Computed values

ordered VW0.5Mo0.5S4 [Pmm2] (ε_biax = +1.6% in the (010) plane) was studied in PBE+D3(BJ), where its volume equals 17.3 Å³/atom.